Calculated properties

We ran MACE-MPA-0 (machine-learned potential) on HfZrTiGeO8 in P222 (remark: doubtful: the cell and its end members may not have kept one structure) and found that its mixing enthalpy with respect to P422 HfZrTi2O8 and P422 HfZrGe2O8 is -3.850 meV atom⁻¹.